HfZrNbSe6 (P3m1) / r2SCAN+rVV10 / density of states within about 0.2 eV of the Fermi level 0.298 states/eV per atom
tetragonal TaRu2Al (P4/mmm, tetragonal), +5.4% shear strain between [100] and [001] / GGA-PBEsol / density of states within about 0.2 eV of the Fermi level 0.251 states/eV per atom / mean Fermi velocity 4.362 10⁵ m/s
hexagonal FeNbAs2Cl2 (P-6m2, hexagonal), +1% biaxial strain in the (0001) plane / r2SCAN+rVV10 / density of states within about 0.2 eV of the Fermi level 0.580 states/eV per atom / spin polarisation near the Fermi level -19.66 % / largest spin moment on one atom 2.213 μB
tetragonal Al3In (I4/mmm, tetragonal) / r²SCAN / density of states within about 0.2 eV of the Fermi level 0.422 states/eV per atom / mean Fermi velocity 14.85 10⁵ m/s
rhombohedral AuPd4 (R-3m, rhombohedral) / PW91 / density of states within about 0.2 eV of the Fermi level 1.757 states/eV per atom
monoclinic Fe7Co (P2/m, monoclinic), -0.8% biaxial strain in the (100) plane / GGA-PBE / density of states within about 0.2 eV of the Fermi level 0.816 states/eV per atom / spin polarisation near the Fermi level 29.81 % / largest spin moment on one atom 2.444 μB / energy relative to the unstrained cell 1.748 meV/atom / mean in-plane stress, positive in tension -2.708 GPa
simple cubic elemental tin / GGA-PBE / density of states within about 0.2 eV of the Fermi level 0.595 states/eV per atom / mean Fermi velocity 13.03 10⁵ m/s
monoclinic ZrPdGe2Si2 (C2, monoclinic), on the lattice of ZrNiGe2Si2 / r2SCAN+rVV10 / density of states within about 0.2 eV of the Fermi level 0.450 states/eV per atom